Calculations on Mg₃RhGa (Cmcm) with DFT-r2SCAN yield a ΔE_f of -0.43 eV per atom.
With r2SCAN+U+rVV10, we obtain for Cd₅MnCl₁₂ (C2/m) a ΔE_f of -1.40 eV per atom.
With DFT-r2SCAN, we obtain for PdCuAl₃ (P3m1) a ΔE_f of -0.52 eV per atom.
With DFT-r2SCAN, we obtain for Zr4Ru7Si6 (Im-3m) a ΔE_f of -0.83 eV per atom.
With r2SCAN+U, we obtain for SrCaFe(PO₄)₂ (P-1) a ΔE_f of -2.87 eV per atom.
Calculations on SrHgTc2O8 (P-3m1) with r2SCAN+rVV10 yield a ΔE_f of -1.73 eV per atom.
Calculations on Sr₃Rh₃As₂ (Pnma) with DFT-r2SCAN yield a ΔE_f of -0.81 eV per atom.
Calculations on BaAl2Si2 (I4/mmm) with DFT-r2SCAN yield a ΔE_f of -0.24 eV per atom.
Calculations on LiTl₄Ni₄O₁₂ (P1) with r2SCAN+U yield a ΔE_f of -0.94 eV per atom.
Calculations on Pb₂Mn₂O₅ (Pnma) with r2SCAN+U yield a ΔE_f of -1.66 eV per atom.
Calculations on NpPS₄ (I4₁/acd) with DFT-r2SCAN yield a ΔE_f of -1.16 eV per atom.
Calculations on C15H19AuClN3O (P21) with r2SCAN+rVV10 yield a ΔE_f of -0.12 eV per atom.
With r2SCAN+rVV10, we obtain for C₉H₆O₇Sr (P-1) a ΔE_f of -0.92 eV per atom.
With r2SCAN+rVV10, we obtain for NaMnUSe₄ (Imma) a ΔE_f of -1.19 eV per atom.
Calculations on MnF₂ (Fm-3m) with r2SCAN+U yield a ΔE_f of -2.93 eV per atom. Experimentally, MnF2 (P42/mnm) has a formation enthalpy of -795 kJ/mol, or -2.747 eV/atom (single crystal, 298 K).
Calculations on CaPd8Zn4 (I4/mmm) with DFT-r2SCAN yield a ΔE_f of -0.53 eV per atom.
Calculations on Sr₂CuZrS₅ (Cmc2₁) with DFT-r2SCAN yield a ΔE_f of -1.73 eV per atom.
With r2SCAN+rVV10, we obtain for Y₂Sc₂CBr₄Cl (C2/m) a ΔE_f of -1.73 eV per atom.
Calculations on EuNi₂V₂O₈ (R-3) with r2SCAN+U yield a ΔE_f of -2.25 eV per atom.
With r2SCAN+rVV10, we obtain for Ba3Sc2Sb4 (C2/m) a ΔE_f of -1.16 eV per atom.
Calculations on Ba3GaO5 (I4/mcm) with DFT-r2SCAN yield a ΔE_f of -2.52 eV per atom.
Calculations on KSF₅ (Cc) with DFT-r2SCAN yield a ΔE_f of -2.12 eV per atom.
With DFT-r2SCAN, we obtain for CdZrF₆ (Fm-3m) a ΔE_f of -3.44 eV per atom.
With DFT-r2SCAN, we obtain for NbRh₇ (Fm-3m) a ΔE_f of -0.26 eV per atom.
Calculations on SrYIn (I4/mmm) with DFT-r2SCAN yield a ΔE_f of -0.42 eV per atom.
Calculations on C14H18Cl2N6O6 (P-1) with r2SCAN+rVV10 yield a ΔE_f of -0.39 eV per atom.
With DFT-r2SCAN, we obtain for Sc₅HfPd₄ (P4/mmm) a ΔE_f of -0.70 eV per atom.
With r2SCAN+rVV10, we obtain for La₂PtP (R-3m) a ΔE_f of -1.41 eV per atom.
Calculations on Sc2CrZnC (P4/mmm) with DFT-r2SCAN yield a ΔE_f of -0.40 eV per atom.
Calculations on CaAu₄Ga₂Sn (R-3m) with DFT-r2SCAN yield a ΔE_f of -0.36 eV per atom.
With DFT-r2SCAN, we obtain for Li₂MgGeO₄ (Pmn2₁) a ΔE_f of -2.36 eV per atom.
With DFT-r2SCAN, we obtain for Zn₃GaCr₈S₁₆ (R3m) a ΔE_f of -1.04 eV per atom.